HSE06 on r²SCAN+rVV10 geometries run on wz-AlN containing Mg and Zr at overall cation-site fractions of 25% and 25%, with the dopants arranged in unbroken columns along [0001], supercell of Al24Mg12Zr12N48, σ_ij = 0 for all components (remark: this method missed its lab check) finished: calculated band gap (counting any defect levels) = 3.67 eV
rev-vdW-DF2 run on a bilayer of GaSe-type Ga2SSe (S-Ga-Ga-Se from the bottom) in AbbA CbbC stacking, sites lettered from the bottom, anions in capitals (remark: not checked against measurements) finished: calculated band gap = 1.56 eV
PBEsol run on antipolar orthorhombic (Pbca) Hf0.5Zr0.5O2 doped with 12.5 cat.% Al, charge-compensated by oxygen vacancies on 3.12% of the O sites, -2% biaxial strain relative to the polar phase's (111) plane, lowest-energy orientation for this phase, one Hf14Zr14Al4O62 SQS cell (remark: not checked against measurements) finished: calculated band gap (counting any defect levels) = 3.79 eV
PBEsol run on polar orthorhombic (Pca21) ZrO2 with Nd on 6.25% of the cation sites and compensating vacancies on 1.56% of the O sites, (111) film, equibiaxial strain +2%, one SQS realization, cell contents Zr30Nd2O63 (remark: not checked against measurements; 4f levels left out) finished: calculated band gap (counting any defect levels) = 3.39 eV
HSE06 on r²SCAN+rVV10 geometries run on zinc blende AlN with Mg on 6.25% of the cation sites and Mo on 2.08% of the cation sites, stress-free, one quasi-random Al44Mg3MoN48 cell (remark: this method missed its lab check) finished: calculated band gap (counting any defect levels) = 2.57 eV
HSE06 on r²SCAN+rVV10 geometries run on InTe monolayer with the GaSe structure on polar monolayer Ga2Se3 with the α-In2Se3 structure, √3×√3 on 2×2 cells, rotated by 30°, the polar layer strained to fit, the polar layer's dipole away from GaSe-type InTe, which lies on its sixfold side (remark: not checked against measurements) finished: calculated band gap = 1.20 eV
HSE06 on r²SCAN+rVV10 geometries run on polar orthorhombic (Pca21) HfO2 with Sr on 6.25% of the cation sites and compensating vacancies on 3.12% of the O sites, 0% biaxial strain relative to the polar phase's (111) plane, lowest-energy orientation for this phase, one Hf30Sr2O62 SQS cell (remark: not checked against measurements) finished: calculated band gap (counting any defect levels) = 5.19 eV
LDA run on Hf0.5Zr0.5O2 in the tetragonal P42/nmc phase with 12.5% aluminum and 6.25% molybdenum substitution on the cation sublattice, 0 GPa, Hf13Zr13Al4Mo2O64 quasirandom supercell, single configuration (remark: not checked against measurements; the tetragonal cell is distorted, and is tetragonal only on average) finished: calculated band gap (counting any defect levels) = 2.23 eV
PBEsol run on NaCl-type Zn0.67Mg0.33O with In on 8.33% of cation sites, compensated by 4.17% cation-site vacancies, 0 GPa, Zn26Mg16In4O48 quasirandom supercell, single configuration (remark: the same calculation in HSE06 missed its lab check) finished: calculated band gap (counting any defect levels) = 1.39 eV
r²SCAN+rVV10 run on anatase TiO2 co-doped with 1 V on Ti and 1 N on O sites per 16 formula units, most stable configuration found, stress-free, Pm symmetry (remark: not checked against measurements) finished: calculated band gap = 2.21 eV
PBEsol run on t-ZrO2:Tb (P42/nmc) with 12.5% Tb on the cation sublattice and 3.12% charge-compensating V_O on the O sublattice, 0 GPa, Zr28Tb4O62 quasirandom supercell, single configuration (remark: not checked against measurements; 4f levels left out) finished: calculated band gap (counting any defect levels) = 3.90 eV
HSE06 on r²SCAN+rVV10 geometries run on polar orthorhombic (Pca21) HfO2 with Ba on 6.25% of the cation sites and Ta on 12.5% of the cation sites, σ = 0, Hf26Ta4Ba2O64 SQS (one configuration), homogeneous P reversal through Pbcm, O anions traversing the metal planes finished: calculated band gap (at the transition state) = 4.72 eV
HSE06 on r²SCAN+rVV10 geometries run on antipolar orthorhombic (Pbca) Hf0.5Zr0.5O2 doped with 3.12 cat.% Be, charge-compensated by oxygen vacancies on 1.56% of the O sites, -2% biaxial strain relative to the polar phase's (001) plane, lowest-energy orientation for this phase, one Zr16Hf15BeO63 SQS cell (remark: not checked against measurements) finished: calculated band gap (counting any defect levels) = 5.52 eV
HSE06 on r²SCAN+rVV10 geometries run on antipolar orthorhombic (Pbca) Hf0.5Zr0.5O2 doped with 12.5 cat.% Sc, charge-compensated by oxygen vacancies on 3.12% of the O sites, -2% biaxial strain relative to the polar phase's (001) plane, lowest-energy orientation for this phase, one Hf14Zr14Sc4O62 SQS cell (remark: not checked against measurements) finished: calculated band gap (counting any defect levels) = 5.28 eV
HSE06 run on O-deficient Mg-doped monoclinic ZrO2 (P21/c), 3.12% of cations replaced by Mg, 1.56% of O sites vacant to balance the dopant and 3.12% more vacant and uncompensated, 0 GPa, Zr31MgO61 quasirandom supercell, single configuration (remark: not checked against measurements) finished: calculated band gap (counting any defect levels) = 1.58 eV
r²SCAN+rVV10 run on antipolar orthorhombic (Pbca) Hf0.5Zr0.5O2, clamped to the polar phase's (011) plane at +2% biaxial strain, in its own lowest orientation, one quasi-random Hf16Zr16O64 cell (remark: not checked against measurements) finished: calculated band gap = 4.41 eV
HSE06 on r²SCAN+rVV10 geometries run on (Mg, W) co-doped rutile TiO2 with 1 Mg and 1 W on Ti sites in 16 formula units, lowest-energy arrangement found, fully relaxed cell, Fmm2 (remark: not checked against measurements) finished: calculated band gap = 3.46 eV
HSE06 on r²SCAN+rVV10 geometries run on polar orthorhombic (Pca21) HfO2 with Y on 6.25% of the cation sites and compensating vacancies on 1.56% of the O sites, +3% biaxial strain relative to the polar phase's (111) plane, lowest-energy orientation for this phase, one Hf30Y2O63 SQS cell (remark: not checked against measurements) finished: calculated band gap (counting any defect levels) = 5.10 eV
HSE06 on r²SCAN+rVV10 geometries run on polar orthorhombic (Pca21) ZrO2 with Sr on 6.25% of the cation sites and compensating vacancies on 3.12% of the O sites, (001) film with ε_xx = ε_yy = -2% in the film plane, one Zr30Sr2O62 SQS supercell, homogeneous reversal via space group Pbcm, O atoms traversing the cation planes finished: calculated band gap (at the transition state) = 4.73 eV
PBEsol run on w-ZnO:Co with Co at 33.3% of cation sites, 0 GPa, Zn32Co16O48 quasirandom supercell, single configuration (remark: the same calculation in HSE06 missed its lab check; an electronic state is unsure) finished: calculated band gap (counting any defect levels) = 0.00 eV
r²SCAN+rVV10 run on layered hexagonal (held flat) AlN with Zn on 4.17% of the cation sites and Ge on 4.17% of the cation sites, stress-free, one quasi-random Al44Zn2Ge2N48 cell (remark: the same calculation in HSE06 missed its lab check) finished: calculated band gap (counting any defect levels) = 3.32 eV
LDA run on polar orthorhombic Hf0.5Zr0.5O2 (S.G. 29, Pca21), 3.12% O site vacancies, uncompensated, (001) film, equibiaxial strain -2%, one SQS realization, cell contents Hf16Zr16O62 (remark: not checked against measurements) finished: calculated band gap (counting any defect levels) = 1.40 eV
HSE06 on r²SCAN+rVV10 geometries run on polar o-Hf0.5Zr0.5O2 co-doped with cation-site Al (6.25%) and anion-site Cl (3.12%), 0 GPa, Hf15Zr15Al2O62Cl2 quasirandom supercell, single configuration (remark: not checked against measurements) finished: calculated band gap (counting any defect levels) = 5.55 eV
HSE06 on r²SCAN+rVV10 geometries run on polar orthorhombic (Pca21) HfO2 with Ho on 12.5% of the cation sites and compensating vacancies on 3.12% of the O sites, σ = 0, Hf28Ho4O62 SQS (one configuration), homogeneous P reversal through Pbcm, O anions traversing the metal planes (remark: 4f levels left out) finished: calculated band gap (at the transition state) = 4.89 eV
r²SCAN+rVV10 run on HfO2 in the tetragonal P42/nmc phase with 9.38% aluminum and 9.38% vanadium substitution on the cation sublattice, 0 GPa, Hf26Al3V3O64 quasirandom supercell, single configuration (remark: not checked against measurements; the tetragonal cell is distorted, and is tetragonal only on average) finished: calculated band gap (counting any defect levels) = 2.38 eV
HSE06 on r²SCAN+rVV10 geometries run on polar orthorhombic (Pca21) HfO2 with Y on 6.25% of the cation sites and Ta on 6.25% of the cation sites, (001) film at -2% biaxial strain, one quasi-random Hf28Y2Ta2O64 cell, lowest unconstrained path found for polarization reversal in 32 formula units finished: calculated band gap (at the transition state) = 5.41 eV
HSE06 on r²SCAN+rVV10 geometries run on WSe2 monolayer on a polar CuBiP2Se6 monolayer, (2×2) on (1×1), polar sheet strained to be commensurate, its out-of-plane polarisation away from the WSe2 stacked on its non-Cu side (remark: not checked against measurements) finished: calculated band gap = 1.35 eV
HSE06 run on polar orthorhombic (Pca21) ZrO2 with La on 12.5% of the cation sites and W on 6.25% of the cation sites, 0 GPa, Zr26La4W2O64 quasirandom supercell, single configuration (remark: not checked against measurements) finished: calculated band gap (counting any defect levels) = 4.10 eV
DD-PBE0 on r²SCAN+rVV10 geometries run on 8-formula-unit SrZrO3 perovskite supercell with 6 Hf substituted for Zr, one SQS supercell relaxed to zero stress, P21/m symmetry (remark: not checked against measurements) finished: calculated band gap = 6.16 eV
HSE06 on r²SCAN+rVV10 geometries run on bilayer of HfSSe (S-Hf-Se from the bottom) in AbC BcA stacking, site order: bottom to top, uppercase = anion (remark: not checked against measurements) finished: calculated band gap = 1.39 eV
HSE06 on r²SCAN+rVV10 geometries run on zinc blende AlN with In on 4.17% of the cation sites and La on 4.17% of the cation sites, stress-free, one quasi-random Al44In2La2N48 cell (remark: this method missed its lab check) finished: calculated band gap (counting any defect levels) = 4.00 eV
PBEsol run on antipolar orthorhombic (Pbca) HfO2 doped with 6.25 cat.% Tm, charge-compensated by oxygen vacancies on 1.56% of the O sites, 0 GPa, Hf30Tm2O63 quasirandom supercell, single configuration (remark: not checked against measurements; 4f levels left out) finished: calculated band gap (counting any defect levels) = 3.84 eV